Relaxed structures from a DFT study of In on Hf's site near the interface of amorphous HfO2 on amorphous InGa3Zn2O8

They can include metastable forms and reference structures, such as a clean host or a free molecule. Learned potentials proposed many of the starting structures, and made any amorphous part.

A periodic cell (Ga30Hf39In11O160Zn20, net moment 1 μB), relaxed in r2SCAN:
260
Lattice="11 0 0 0 11 0 0 0 25.96" pbc="T T T"
O 6.33 8.3 0.007
Ga 0.89 4.83 0.179
O 0.61 1.275 0.38
Ga 1.817 9.299 0.55
O 4.511 5.708 0.734
O 0.623 7.917 0.727
O 4.281 10.959 0.667
O 10.245 5.788 0.934
O 3.472 8.425 0.914
Zn 4.743 1.865 0.988
In 9.707 2.408 1.098
O 7.653 9.917 1.357
Zn 7.248 0.82 1.728
O 1.819 5.456 1.694
O 7.197 5.84 1.67
Zn 7.082 7.93 1.81
In 9.751 9.807 1.842
O 0.996 10.291 1.926
Ga 1.378 1.248 2.125
O 6.196 2.597 2.138
Zn 5.701 4.558 2.057
Ga 4.494 9.742 2.098
O 3.134 1.986 2.178
Ga 0.484 6.736 2.252
O 9.076 7.764 2.322
O 0.566 2.982 2.392
O 9.312 0.836 2.483
Ga 8.89 5.558 2.519
In 3.451 6.737 2.458
O 8.87 3.679 2.566
Zn 2.629 3.801 2.706
O 5.226 8.046 2.865
O 5.747 0.034 3
O 1.678 7.821 3.145
O 4.236 4.879 3.374
O 3.317 10.131 3.467
Zn 7.518 2.829 3.631
O 10.574 5.755 3.551
Zn 4.03 0.975 3.709
Ga 1.478 9.624 3.733
Ga 0.165 4.035 3.885
O 10.287 9.628 4.002
O 1.16 0.716 4.053
O 8.142 6.04 4.257
In 10.072 0.784 4.511
In 9.061 7.922 4.484
Ga 6.74 10.626 4.475
O 1.896 4.243 4.565
Ga 5.439 7.858 4.715
O 7.099 8.861 4.687
O 8.003 0.967 4.932
O 3.458 6.883 4.873
O 10.239 2.946 5.041
O 6.585 3.544 5.102
Ga 3.462 5.033 5.163
O 3.671 1.952 5.264
Ga 7.207 5.175 5.541
O 1.61 9.294 5.594
O 5.882 6.414 5.724
O 5.859 0.227 5.976
In 1.891 1.224 6.013
Ga 2.753 8.006 6.133
Zn 5.045 2.885 6.176
O 4.569 8.677 6.34
O 9.737 7.88 6.448
O 10.81 0.316 6.551
Zn 0.005 9.306 6.684
Ga 7.44 1.102 6.764
Ga 10.444 3.392 6.809
O 4.062 4.515 6.845
Ga 4.732 10.366 7.115
O 1.054 2.637 7.314
O 10.539 5.136 7.308
O 7.942 5.184 7.258
O 3.023 0.003 7.387
Zn 5.661 7.223 7.417
O 6.305 2.319 7.572
O 9.082 2.308 7.563
Ga 9.121 6.607 7.624
O 2.036 7.423 7.721
O 8.31 10.747 7.766
Ga 9.921 0.625 8.202
O 7.406 7.644 8.229
Zn 0.93 5.875 8.296
O 5.776 10.406 8.61
In 7.694 3.606 8.668
O 0.388 9.821 8.655
Ga 4.208 4.668 8.783
Ga 7.443 9.421 8.848
O 4.548 6.652 8.885
Ga 2.193 10.334 8.899
Zn 1.773 2.664 9.018
Zn 5.462 1.538 9.179
O 3.772 2.873 9.154
O 10.21 6.908 9.207
Ga 2.854 7.39 9.46
O 6.019 4.626 9.586
O 2.373 5.47 9.616
O 3.466 9.177 9.566
O 1.952 0.779 9.964
O 9.906 1.013 10.028
Ga 10.72 8.7 10.018
O 7.175 2.058 10.083
O 8.947 9.34 10.116
In 6.33 6.649 10.192
O 8.873 4.171 10.433
O 6.424 8.846 10.48
O 1.34 7.853 10.608
Ga 9.564 5.882 10.677
Ga 4.86 9.898 10.674
O 4.837 0.719 10.782
O 1.146 3.15 10.759
Ga 8.312 0.954 11.017
Zn 0.487 0.468 11.13
In 3.308 2.01 11.212
O 8.157 6.872 11.176
Ga 1.85 4.806 11.435
Zn 7.208 3.498 11.529
O 3.555 4.038 11.707
O 10.978 5.335 11.697
Ga 7.956 8.83 11.674
O 5.06 6.717 11.851
O 0.083 9.626 11.859
In 10.264 3.18 12.033
O 7.71 10.703 12.215
O 4.498 9.39 12.386
O 8.337 2.138 12.502
Ga 4.732 5.101 12.535
Ga 1.142 8.069 12.503
O 10.966 1.323 12.793
O 2.114 6.351 12.838
O 2.808 0.951 12.928
O 6.273 4.206 12.965
Zn 5.684 8.086 13.18
O 1.279 3.74 13.321
O 10.591 7.419 13.4
O 7.583 8.258 13.352
Zn 10.381 10.457 13.463
Zn 3.467 10.244 13.658
O 9.707 4.227 13.842
Hf 0.26 5.538 13.889
Hf 7.422 0.85 14.089
Hf 1.545 1.941 14.1
O 2.097 8.658 14.073
O 4.329 5.291 14.387
Zn 8.928 7.485 14.49
O 5.728 2.079 14.673
Hf 3.18 6.966 14.724
O 8.95 10.739 14.735
Hf 5.791 4.071 15.028
O 4.915 8.005 14.963
O 0.597 10.91 15.011
O 6.126 10.667 15.258
O 8.438 2.195 15.359
O 1.679 5.678 15.383
O 3.008 2.455 15.484
O 7.364 5.123 15.639
O 10.091 5.98 15.636
O 3.334 10.606 15.556
O 0.357 2.302 15.73
Hf 9.165 4.125 15.854
Hf 9.951 0.93 16.108
Hf 4.603 1.061 16.095
O 7.947 8.007 16.065
Hf 1.544 9.535 16.166
Hf 6.163 8.919 16.412
O 2.696 7.727 16.599
O 0.014 8.144 16.637
O 5.416 3.945 16.996
Hf 1.835 3.055 17.138
O 10.956 4.142 17.104
Hf 0.702 6.256 17.091
O 10.261 10.432 17.411
O 5.469 7.207 17.516
O 5.94 1.225 17.612
Hf 9.16 8.587 17.631
O 8.447 4.286 17.792
Hf 6.852 5.676 17.789
O 7.553 9.825 17.845
O 9.508 1.8 17.927
O 3.512 1.931 17.881
O 2.174 10.133 17.91
O 2.2 4.87 18.025
O 4.988 9.706 17.988
Hf 3.679 8.107 18.433
O 1.072 1.852 18.541
O 8.242 6.965 18.528
Hf 5.288 2.874 18.783
Hf 10.071 3.617 18.939
O 10.781 5.77 18.891
O 1.633 7.549 18.959
Hf 6.393 10.948 19.222
Hf 10.037 0.299 19.271
Hf 2.666 0.563 19.306
O 6.025 4.837 19.384
O 10.162 8.77 19.44
O 3.812 6.508 19.696
O 6.907 2.13 19.808
Hf 1.738 5.646 19.929
O 4.624 0.936 19.994
O 3.222 9.431 20.107
O 8.3 10.834 20.18
O 0.791 10.873 20.216
O 8.836 4.522 20.346
In 9.469 6.624 20.297
O 4.195 3.435 20.422
O 0.702 3.904 20.353
O 9.855 2.028 20.469
Hf 0.994 8.822 20.5
O 6.122 9.718 20.941
O 2.374 1.639 21.141
Hf 4.711 5.308 21.143
Hf 7.62 3.203 21.337
O 0.441 6.872 21.251
O 8.069 7.674 21.358
Hf 0.546 2.253 21.533
O 2.64 5.573 21.744
Hf 8.084 9.61 21.832
Hf 4.354 9.038 21.863
O 10.255 9.505 21.926
Hf 4.212 1.994 21.996
O 6.596 4.846 21.963
O 5.291 7.152 22.023
O 2.29 8.46 22.187
O 9.105 5.507 22.379
O 6.225 2.095 22.532
O 4.21 10.944 22.524
O 4.222 3.943 22.893
Hf 7.184 6.631 22.871
O 8.674 2.759 23.023
Hf 1.624 6.764 23.056
O 0.444 0.885 23.235
O 0.441 3.412 23.157
O 7.215 8.644 23.527
O 8.655 10.725 23.533
Hf 10.642 10.127 23.745
O 0.269 8.166 23.938
O 3.168 1.685 24.037
Hf 9.64 4.302 23.97
O 4.306 8.897 24.023
Hf 7.086 2.132 24.444
O 3.117 6.336 24.392
O 0.327 5.749 24.503
O 5.813 5.915 24.466
O 8.581 6.338 24.545
Hf 3.912 10.828 24.562
O 6.056 0.261 24.697
Hf 1.27 2.134 24.672
Hf 4.13 4.45 24.771
O 1.924 10.243 24.957
O 8.062 3.804 25.209
Hf 7.482 9.913 25.177
O 5.41 2.97 25.403
Hf 10.184 7.316 25.384
Hf 4.645 7.418 25.353
O 2.335 3.786 25.476
O 9.581 9.339 25.546
O 10.701 3.453 25.563
Zn 7.212 5.428 25.775
O 8.194 1.179 25.908

A periodic cell (Ga30Hf39In11O160Zn20, charge +1), relaxed in r2SCAN:
260
Lattice="11 0 0 0 11 0 0 0 25.96" pbc="T T T"
O 6.165 8.444 0.062
Ga 0.863 4.82 0.164
O 0.643 1.307 0.407
Ga 1.778 9.348 0.548
O 4.264 10.98 0.675
O 4.483 5.719 0.755
O 10.244 5.814 0.937
O 0.426 8.099 0.865
O 3.397 8.431 0.916
Zn 4.758 1.873 0.998
In 9.759 2.419 1.123
O 7.698 9.92 1.302
Zn 7.275 0.808 1.697
O 1.808 5.492 1.66
O 7.162 5.842 1.692
Zn 7.073 7.941 1.736
In 9.813 9.77 1.799
O 1.072 10.355 1.963
Ga 1.418 1.274 2.146
Zn 5.682 4.561 2.051
Ga 4.498 9.74 2.075
O 3.162 2.021 2.201
O 6.211 2.606 2.151
Ga 0.5 6.755 2.257
O 8.962 7.757 2.342
O 0.585 3.013 2.405
O 9.326 0.812 2.467
Ga 8.878 5.599 2.526
In 3.456 6.746 2.468
O 8.885 3.709 2.564
Zn 2.617 3.834 2.707
O 5.224 8.055 2.854
O 5.794 0.04 2.964
O 1.706 7.827 3.156
O 4.231 4.884 3.389
O 3.374 10.137 3.498
Zn 7.537 2.847 3.63
O 10.575 5.795 3.553
Zn 4.066 0.988 3.708
Ga 1.525 9.636 3.734
Ga 0.149 4.066 3.894
O 10.297 9.604 3.969
O 1.171 0.735 4.075
O 8.16 6.027 4.291
In 10.077 0.764 4.491
In 9.032 7.937 4.494
Ga 6.742 10.635 4.473
O 1.883 4.271 4.575
Ga 5.428 7.865 4.711
O 7.079 8.872 4.716
O 8.011 0.968 4.927
O 3.463 6.895 4.888
O 10.231 2.949 5.031
O 6.615 3.523 5.137
Ga 3.456 5.045 5.173
O 3.678 1.963 5.264
Ga 7.199 5.176 5.554
O 1.616 9.31 5.598
O 5.872 6.415 5.719
O 5.856 0.246 5.972
In 1.891 1.24 6.011
Ga 2.751 8.017 6.141
Zn 5.043 2.897 6.175
O 4.566 8.687 6.357
O 10.79 0.313 6.546
O 9.718 7.895 6.458
Ga 7.441 1.132 6.75
Zn 0.001 9.308 6.671
Ga 10.429 3.391 6.797
O 4.056 4.517 6.857
Ga 4.727 10.384 7.107
O 1.037 2.636 7.316
O 10.519 5.135 7.305
O 7.918 5.198 7.281
O 3.02 0.023 7.393
Zn 5.645 7.223 7.411
O 6.281 2.322 7.592
O 9.056 2.314 7.554
Ga 9.111 6.612 7.622
O 2.022 7.427 7.722
O 8.277 10.762 7.769
Ga 9.901 0.622 8.189
O 7.382 7.652 8.24
Zn 0.923 5.869 8.277
O 5.741 10.431 8.636
In 7.683 3.615 8.672
O 0.379 9.822 8.654
Ga 4.199 4.671 8.791
Ga 7.43 9.431 8.844
O 4.539 6.657 8.892
Ga 2.181 10.336 8.889
Zn 1.768 2.651 9.011
Zn 5.445 1.553 9.19
O 3.776 2.861 9.166
O 10.191 6.904 9.21
Ga 2.838 7.388 9.459
O 6.007 4.628 9.606
O 2.366 5.463 9.603
O 3.445 9.178 9.575
O 1.951 0.772 9.97
O 9.889 1.018 10.014
Ga 10.71 8.689 10.004
O 7.152 2.056 10.086
O 8.937 9.34 10.106
In 6.322 6.656 10.186
O 8.857 4.172 10.439
O 6.41 8.852 10.484
O 1.325 7.844 10.611
Ga 4.853 9.911 10.636
Ga 9.552 5.884 10.683
O 4.83 0.737 10.8
O 1.161 3.145 10.754
Ga 8.303 0.95 11.009
Zn 0.466 0.45 11.105
In 3.278 2.027 11.229
O 8.145 6.879 11.194
Ga 1.841 4.814 11.423
Zn 7.196 3.502 11.535
O 3.553 4.062 11.7
O 10.976 5.332 11.684
Ga 7.952 8.834 11.664
O 5.048 6.744 11.857
O 0.06 9.613 11.861
In 10.255 3.181 12.022
O 7.707 10.694 12.207
O 4.494 9.447 12.387
O 8.316 2.13 12.492
Ga 4.722 5.119 12.55
Ga 1.111 8.059 12.508
O 10.951 1.32 12.762
O 2.1 6.355 12.844
O 2.801 0.954 12.944
O 6.257 4.213 12.963
Zn 5.654 8.109 13.161
O 1.265 3.725 13.306
O 10.561 7.393 13.412
O 7.55 8.274 13.354
Zn 10.368 10.477 13.445
Zn 3.414 10.236 13.678
O 9.676 4.235 13.809
Hf 0.257 5.51 13.892
Hf 7.4 0.842 14.086
Hf 1.513 1.926 14.108
O 2.06 8.665 14.076
O 4.335 5.301 14.401
Zn 8.917 7.474 14.481
O 5.697 2.069 14.678
Hf 3.159 6.964 14.73
O 8.942 10.715 14.717
O 4.904 8.01 14.944
Hf 5.799 4.065 15.035
O 0.627 10.996 14.994
O 6.114 10.645 15.237
O 8.407 2.166 15.341
O 1.696 5.636 15.376
O 2.955 2.403 15.506
O 7.392 5.09 15.616
O 3.297 10.579 15.573
O 0.24 2.41 15.687
O 10.143 5.899 15.662
Hf 9.185 4.077 15.846
Hf 9.939 0.91 16.087
Hf 4.602 1.019 16.101
O 7.96 7.913 16.077
Hf 1.465 9.545 16.21
Hf 6.187 8.895 16.399
O 2.66 7.704 16.598
O 0.009 8.075 16.629
O 5.434 3.97 17.006
Hf 0.756 6.227 17.095
Hf 1.848 3.004 17.169
O 10.988 4.087 17.193
O 10.406 10.373 17.302
O 5.493 7.2 17.503
O 5.97 1.226 17.581
Hf 9.181 8.511 17.648
O 8.456 4.243 17.764
Hf 6.888 5.654 17.785
O 7.613 9.803 17.789
O 9.484 1.702 17.909
O 3.544 1.911 17.89
O 5.013 9.712 17.932
O 2.228 10.013 17.937
O 2.244 4.827 18.023
O 1.095 1.672 18.444
Hf 3.686 8.112 18.416
O 8.289 6.921 18.592
Hf 5.316 2.862 18.779
O 10.785 5.741 18.88
Hf 10.017 3.493 18.965
O 1.64 7.489 18.978
Hf 10.135 0.18 19.226
Hf 6.452 10.954 19.194
Hf 2.738 0.485 19.306
O 6.099 4.817 19.404
O 10.206 8.887 19.395
O 3.839 6.478 19.659
O 6.939 2.118 19.794
Hf 1.75 5.578 19.923
O 4.681 0.918 19.973
O 3.286 9.398 20.105
O 8.343 10.807 20.127
O 0.746 3.808 20.274
O 0.877 10.829 20.25
O 9.966 1.888 20.411
O 4.26 3.43 20.438
O 8.929 4.375 20.404
In 9.424 6.428 20.442
Hf 0.991 8.783 20.519
O 6.141 9.707 20.862
O 2.44 1.604 21.09
Hf 4.74 5.334 21.16
O 0.407 6.803 21.246
Hf 7.548 3.249 21.336
O 8.086 7.659 21.378
Hf 0.605 2.159 21.497
O 2.656 5.571 21.728
Hf 8.092 9.602 21.772
Hf 4.407 9.032 21.866
O 10.297 9.456 21.91
Hf 4.233 1.996 22.008
O 6.614 4.907 21.996
O 5.275 7.158 22.023
O 2.296 8.417 22.159
O 4.279 10.947 22.535
O 6.213 2.112 22.561
O 9.054 5.699 22.752
O 8.685 2.691 22.934
O 4.228 3.959 22.901
Hf 7.209 6.693 22.996
O 0.528 3.385 23.093
Hf 1.605 6.75 23.06
O 0.46 0.88 23.227
O 7.015 8.762 23.411
O 8.668 10.686 23.483
Hf 10.666 10.113 23.73
Hf 9.723 4.204 23.811
O 3.195 1.688 24.021
O 0.332 8.175 23.98
O 4.232 8.895 24.029
Hf 7.097 2.188 24.447
O 3.068 6.322 24.409
O 0.287 5.749 24.509
O 5.768 5.948 24.497
Hf 3.944 10.832 24.566
O 6.103 0.287 24.742
Hf 1.299 2.112 24.675
Hf 4.129 4.455 24.784
O 8.281 6.959 24.896
O 8.055 3.952 25.026
O 1.92 10.3 24.96
Hf 7.494 9.865 25.095
O 5.423 2.995 25.425
Hf 10.158 7.32 25.383
Hf 4.571 7.425 25.364
O 10.691 3.443 25.527
O 2.329 3.78 25.478
O 9.619 9.44 25.512
Zn 7.254 5.5 25.781
O 8.212 1.314 25.943

A periodic cell (Ga30Hf39In11O160Zn20, net moment 1 μB), relaxed in r2SCAN:
260
Lattice="11 0 0 0 11 0 0 0 25.96" pbc="T T T"
O 6.161 8.461 0.074
Ga 0.869 4.837 0.152
O 0.642 1.316 0.406
Ga 1.78 9.357 0.546
O 4.267 10.987 0.679
O 4.487 5.732 0.763
O 10.244 5.827 0.935
O 0.425 8.111 0.865
O 3.396 8.438 0.922
Zn 4.763 1.882 0.988
In 9.765 2.427 1.117
O 7.703 9.934 1.304
Zn 7.28 0.824 1.694
O 1.806 5.499 1.658
O 7.165 5.844 1.693
Zn 7.072 7.943 1.741
In 9.812 9.777 1.8
Zn 5.68 4.565 2.043
O 1.074 10.362 1.964
Ga 1.421 1.278 2.143
Ga 4.5 9.744 2.075
O 3.165 2.025 2.197
O 6.209 2.612 2.15
Ga 0.498 6.762 2.254
O 8.966 7.764 2.346
O 0.59 3.014 2.408
O 9.335 0.821 2.469
Ga 8.88 5.605 2.521
In 3.456 6.748 2.467
O 8.899 3.715 2.566
Zn 2.613 3.838 2.702
O 5.224 8.057 2.86
O 5.795 0.042 2.967
O 1.705 7.829 3.158
O 4.228 4.882 3.389
O 3.375 10.14 3.499
Zn 7.537 2.861 3.618
O 10.576 5.8 3.552
Zn 4.071 0.994 3.702
Ga 1.528 9.639 3.734
Ga 0.144 4.069 3.89
O 10.302 9.608 3.973
O 1.176 0.737 4.079
O 8.164 6.027 4.291
In 10.082 0.768 4.492
In 9.039 7.936 4.492
Ga 6.746 10.632 4.468
O 1.879 4.274 4.575
Ga 5.433 7.861 4.713
O 7.084 8.869 4.718
O 8.018 0.958 4.931
O 3.466 6.89 4.889
O 10.232 2.95 5.033
O 6.619 3.523 5.13
Ga 3.455 5.038 5.171
O 3.684 1.964 5.262
Ga 7.207 5.172 5.554
O 1.621 9.305 5.599
O 5.878 6.411 5.72
O 5.86 0.237 5.971
In 1.902 1.237 6.011
Ga 2.755 8.011 6.141
Zn 5.051 2.895 6.174
O 4.571 8.679 6.358
O 9.727 7.888 6.457
O 10.798 0.31 6.551
Zn 0.005 9.305 6.672
Ga 7.444 1.12 6.75
Ga 10.437 3.387 6.798
O 4.059 4.514 6.855
Ga 4.735 10.375 7.108
O 1.048 2.636 7.312
O 10.53 5.131 7.303
O 7.929 5.188 7.279
O 3.028 0.012 7.392
Zn 5.651 7.216 7.413
O 6.292 2.314 7.586
O 9.068 2.308 7.557
Ga 9.117 6.605 7.623
O 2.031 7.417 7.723
O 8.285 10.752 7.768
Ga 9.905 0.618 8.191
O 7.392 7.643 8.232
Zn 0.93 5.86 8.285
O 5.752 10.417 8.634
In 7.687 3.604 8.673
O 0.389 9.804 8.653
Ga 4.197 4.66 8.791
Ga 7.439 9.418 8.844
O 4.545 6.65 8.892
Ga 2.189 10.323 8.889
Zn 1.773 2.641 9.011
Zn 5.447 1.547 9.188
O 3.781 2.848 9.16
O 10.2 6.893 9.211
Ga 2.847 7.377 9.46
O 6.008 4.619 9.595
O 2.376 5.448 9.601
O 3.454 9.169 9.579
O 1.951 0.763 9.961
O 9.894 1.002 10.015
Ga 10.72 8.679 10.011
O 7.157 2.045 10.084
O 8.943 9.324 10.103
In 6.322 6.64 10.191
O 8.86 4.159 10.436
O 6.419 8.834 10.479
O 1.337 7.825 10.608
Ga 4.865 9.898 10.641
Ga 9.559 5.868 10.683
O 4.835 0.724 10.797
O 1.168 3.131 10.754
Ga 8.305 0.938 11.012
Zn 0.476 0.436 11.108
In 3.282 2.011 11.23
O 8.149 6.863 11.183
Ga 1.849 4.795 11.436
Zn 7.199 3.489 11.54
O 3.566 4.046 11.694
O 10.979 5.313 11.682
Ga 7.961 8.818 11.665
O 0.065 9.592 11.847
O 5.046 6.737 11.857
In 10.261 3.163 12.03
O 7.709 10.675 12.201
O 4.531 9.447 12.396
O 8.315 2.117 12.492
Ga 1.122 8.035 12.505
Ga 4.718 5.114 12.558
O 10.947 1.298 12.757
O 2.108 6.325 12.838
O 2.791 0.919 12.921
O 6.262 4.217 12.959
Zn 5.671 8.092 13.168
O 1.273 3.705 13.304
O 7.573 8.233 13.35
O 10.571 7.378 13.4
Zn 10.371 10.444 13.445
Zn 3.42 10.213 13.684
O 9.691 4.212 13.814
Hf 0.263 5.498 13.893
Hf 7.395 0.832 14.089
Hf 1.517 1.897 14.103
O 2.079 8.638 14.059
O 4.337 5.295 14.406
Zn 8.925 7.427 14.509
O 5.694 2.068 14.673
O 8.935 10.704 14.707
Hf 3.162 6.962 14.751
O 4.912 8.003 14.945
Hf 5.808 4.062 15.038
O 0.621 10.934 14.97
O 6.109 10.642 15.236
O 8.399 2.156 15.337
O 1.682 5.646 15.387
O 2.956 2.404 15.491
O 7.399 5.085 15.616
O 10.107 5.908 15.638
O 3.291 10.581 15.576
O 0.255 2.351 15.665
Hf 9.197 4.052 15.856
Hf 9.942 0.896 16.077
Hf 4.589 1.022 16.098
O 7.957 7.929 16.084
Hf 1.459 9.531 16.229
Hf 6.183 8.894 16.411
O 2.68 7.73 16.601
O 10.998 8.059 16.645
O 5.429 3.977 17.004
Hf 1.823 3.017 17.144
O 10.971 4.104 17.149
Hf 0.697 6.186 17.118
O 10.423 10.376 17.305
O 5.497 7.199 17.507
O 5.959 1.233 17.578
Hf 9.179 8.522 17.66
O 8.459 4.248 17.765
Hf 6.896 5.659 17.788
O 7.616 9.823 17.793
O 9.495 1.718 17.889
O 3.533 1.926 17.88
O 5.016 9.711 17.945
O 2.214 10.051 17.942
O 2.215 4.836 18.024
Hf 3.684 8.107 18.431
O 1.089 1.722 18.461
O 8.287 6.932 18.593
Hf 5.309 2.87 18.774
O 10.775 5.754 18.933
Hf 10.048 3.544 18.957
O 1.643 7.523 18.983
Hf 10.124 0.211 19.219
Hf 6.446 10.967 19.192
Hf 2.73 0.514 19.304
O 6.11 4.814 19.405
O 10.199 8.907 19.405
O 3.834 6.477 19.662
O 6.93 2.125 19.787
Hf 1.747 5.612 19.934
O 4.673 0.933 19.97
O 3.284 9.416 20.107
O 8.338 10.831 20.133
O 0.76 3.831 20.302
O 0.865 10.858 20.251
O 9.964 1.92 20.398
O 4.26 3.443 20.44
O 8.932 4.393 20.404
In 9.434 6.45 20.452
Hf 0.994 8.804 20.51
O 6.139 9.723 20.863
O 2.441 1.614 21.102
Hf 4.734 5.349 21.157
Hf 7.547 3.27 21.315
O 0.419 6.845 21.269
O 8.082 7.677 21.379
Hf 0.603 2.174 21.489
O 2.652 5.591 21.743
Hf 8.09 9.622 21.773
Hf 4.403 9.05 21.865
O 10.282 9.478 21.918
Hf 4.237 2.012 22.007
O 6.614 4.925 21.994
O 5.272 7.175 22.025
O 2.302 8.457 22.168
O 4.287 10.963 22.541
O 6.219 2.123 22.556
O 9.06 5.723 22.757
O 8.685 2.712 22.922
O 4.229 3.966 22.903
Hf 7.21 6.707 22.993
O 0.529 3.391 23.098
Hf 1.615 6.784 23.057
O 0.46 0.891 23.23
O 7.015 8.777 23.415
O 8.658 10.71 23.489
Hf 10.657 10.132 23.73
Hf 9.726 4.218 23.802
O 3.198 1.7 24.028
O 0.332 8.2 23.986
O 4.235 8.907 24.034
Hf 7.106 2.202 24.437
O 3.071 6.333 24.421
O 0.292 5.768 24.507
O 5.77 5.961 24.5
Hf 3.949 10.844 24.568
Hf 1.301 2.124 24.671
O 6.104 0.304 24.75
Hf 4.131 4.467 24.777
O 8.277 6.979 24.902
O 8.06 3.967 25.019
O 1.929 10.315 24.967
Hf 7.492 9.877 25.1
O 5.431 3.011 25.424
Hf 10.156 7.333 25.378
Hf 4.574 7.437 25.365
O 10.694 3.459 25.525
O 2.334 3.79 25.479
O 9.616 9.454 25.514
Zn 7.258 5.512 25.779
O 8.22 1.333 25.94
